With DFT-r2SCAN, we obtain for La2Pd (Pnma) a magnetization M of 0.00 μB per atom.
Calculations on Al6C9Sn2Zr6 (R-3m, #166) (nonmagnetic calculation) with r²SCAN+rVV10 yield a formation energy per atom of -0.65 eV/atom.
With DFT-PBEsol, we obtain for O3Ti7 (P6_3, #173) a formation energy per atom of -1.75 eV/atom.
With DFT-r2SCAN, we obtain for Cu4Hf7S16 (R-3m, #166) an atomic volume of 20.6 Å^3/atom.
With r²SCAN+rVV10, we obtain for S3Sc2Si2Te3 (P1, #1) a modulus of rigidity of 17 GPa and a Young's modulus E of 41 GPa.
With DFT-HSE06, we obtain for Ga23Ge2As12P11 (P3m1) (no spin) a theoretical band gap E_g of 1.01 eV.
Calculations on a (0 0 1) slab of F7LuZr (P2_1, #4) with DFT-r2SCAN yield a specific surface energy of 0.30 J m⁻².
Calculations on In2K2Ni9Sn5 (P-3m1, #164) with r²SCAN+rVV10 yield an average surface energy of the equilibrium crystal shape of 0.45 J m⁻², a Wulff area fraction of the main facet family of 70 %, a Wulff shape flatness of 4.44, an elongation of the Wulff shape of 1, a sphericity of the equilibrium crystal shape of 0.65 and a formation energy at a particle size of 5 nm of -0.073 eV/atom.
Calculations on maricite-type AgMnO4V with r²SCAN+U+rVV10 yield a magnetization M of 0.00 μB per atom.
Calculations on RbLi2Bi2SbTe3Se3 (C2/m) with r²SCAN+rVV10 yield a magnetization M of 0.00 μB per atom.
With DFT-r2SCAN, we obtain for AgAl12O18 (P2/m) a theoretical band gap E_g of 0.00 eV.
With the study of a defect (r²SCAN, against HSE06's band edges), we obtain for As_Se in Be3MgSe4 (P-4m2, #115) an E_form (mid-gap Fermi level, growth conditions favoring the defect) of 0.74 eV.
Calculations on a (0 1 0) slab of Au2Cs2Pd (Cmce, #64) (slab: large) with r²SCAN+rVV10 yield a H adsorption energy with the functional used in this calculation of 0.03 eV, a CO adsorption energy with the functional used in this calculation of -1.05 eV and an E_ads(H) − E_ads(CO) (functional of the try) of 1.08 eV.
With DD-r²SCANH with spin-orbit coupling, we obtain for LiHg2GaS4 (Pmn21) a theoretical band gap E_g of 2.39 eV.
With DFT-r2SCAN, we obtain for a (0 1 0) slab of Nb4PtZn2 (Cmmm, #65) a specific surface energy of 2.26 J m⁻².
With the study of adsorption in HSE06+D4 (starting from r²SCAN's structures), we obtain for a (0 0 1) slab of IrLi2O3 (P-1, #2) a CO adsorption energy (HSE06+D4) of -1.37 eV.